- RuCuAl4 (space group I422), (100) surface, 9.0 Å film: vdW-DF-C09 (remark: doubtful: it includes the strain energy of another functional's geometry) specific surface energy 2.02 J m⁻²
- In3Ga4P7 (space group P1), Sn substituting for In (site 2 of 3), 1 in 6: PET-OMat-S (machine-learned potential) substitution energy E<sub>sub</sub> 0.63 eV
- monoclinic InScSi<sub>2</sub>O<sub>7</sub> (space group C2), Pb replacing In, substituted fraction x = 1/4: B3LYP theoretical maximum gap around the Fermi energy 2.802 eV, theoretical highest occupied to lowest unoccupied eigenvalue gap 1.521 eV, total spin magnetic moment of the cell 1 Bohr magnetons, max. atomic spin moment m<sub>s</sub> 0.172 Bohr magnetons
- marcasite-type FeP2 (space group Pnnm), (010) surface, 8.5 Å film: PBE (remark: doubtful) work function Φ 5.20 eV
- epsilon-tantalum(III) nitride (space group P-62m): RPBE (remark: doubtful: it includes the strain energy of another functional's geometry) enthalpy of formation -0.99 eV/atom [experiment: TaN (phase not stated): formation enthalpy = -58.2 kcal/mol (298 K)]
- monoclinic ordered Hf<sub>0.5</sub>Ti<sub>0.5</sub>Si<sub>2</sub>(001) surface (space group C2/m), film thickness 21.7 Å: PBE average nearest-neighbor distance 2.515 Å, slab thickness between the outermost nuclei 20.01 Å, min. internuclear distance 2.357 Å
- trigonal SnGe<sub>2</sub>SeTe<sub>2</sub>(11-20) surface (space group P3m1), film thickness 8.4 Å: PET-OMat-S (machine-learned potential) specific surface energy 0.20 J m⁻²
- W2Si3Ge (space group Amm2), (010) surface, 4.6 Å film: MACE-MPA-0 (machine-learned potential) specific surface energy 1.65 J m⁻²
- tetragonal strontium titanium tin oxide (Sr<sub>2</sub>TiSnO<sub>6</sub>) (space group I4/m), neutral O monovacancy (6-fold site), 30-atom supercell, referenced to the pure elements: MACE-MPA-0 (machine-learned potential) formation energy E<sub>f</sub> 4.73 eV
- theta-aluminum(III) oxide(100) surface (space group C2/m), film thickness 17.4 Å: PBEsol (remark: doubtful: it includes the strain energy of another functional's geometry) specific surface energy 0.79 J m⁻² [experiment: Al2O3 (phase not stated): mean surface energy = 0.905 J/m² (polycrystal)]
- W2MoO9 (space group P-3m1): PET-OMAD-S (machine-learned potential) bulk modulus K 227 GPa
- cubic ordered AlAs<sub>0.75</sub>P<sub>0.25</sub> (space group P-43m): PBE cell volume per atom 22.8 A^3/atom